## tetragonal Co2HfSi2 (I4/mmm, no. 139), DFT-r2SCAN optimised crystal structure
LAK + Boltzmann transport with a constant mean free path results
remark: the same calculation in r2SCAN missed its lab check; a component's sign depends on the scattering that is assumed
ordinary low-field Hall coefficient R_H for B ∥ a at 295 K (negative for electrons): 0.349 ×10⁻¹⁰ m³/C
R_H (ordinary, B → 0, B ∥ c, T = 295 K, negative if electron-like): -0.071 ×10⁻¹⁰ m³/C
ordinary Hall coefficient R_0 in the weak-field limit at 295 K, averaged over directions (negative for electron-like carriers): 0.209 ×10⁻¹⁰ m³/C